Q: What does HSE06 give for a complex of the C vacancy and a P-for-Si substitution in 3C-SiC (3C polytype, charge 0, spin 1/2, about Cs symmetry, nucleus: Si with 3 C at 1.88 to 1.98 Å, 3.03 Å from the atom with the most spin, mean of 2 alike) (remark: the isotropic part lacks core polarization)?
A: The eigenvalue of A(²⁹Si) closest to zero is -15.0 MHz, the middle principal silicon-29 HFC value by magnitude is -20.2 MHz and the largest-magnitude principal value of the ²⁹Si hyperfine tensor is -37.8 MHz.

Q: What does HSE06 give for a vanadium-for-Si substitution in sinoite (Si2N2O) (charge -1, spin 1, about C1 symmetry, nucleus: Si with 1 O at 1.64 Å and 3 N at 1.67 to 1.74 Å, 3.2 Å from the atom with the most spin) (remark: the isotropic part lacks core polarization)?
A: The eigenvalue of A(²⁹Si) closest to zero is -9.65 MHz, the middle principal silicon-29 HFC value by magnitude is -10.1 MHz and the largest-magnitude principal value of the ²⁹Si hyperfine tensor is -12.3 MHz.

Q: What does HSE06 give for a complex of Sn at a substitutional site and Au at a substitutional site in Si (charge +1, spin 1, about C3v symmetry, nucleus: Si with 4 Si at 2.36 to 2.37 Å, 5.73 Å from the atom with the most spin, mean of 3 alike) (remark: the ground state is unsure; the isotropic part lacks core polarization)?
A: The eigenvalue of A(²⁹Si) closest to zero is -4.01 MHz, the middle principal silicon-29 HFC value by magnitude is -4.21 MHz and the largest-magnitude principal value of the ²⁹Si hyperfine tensor is -9.17 MHz.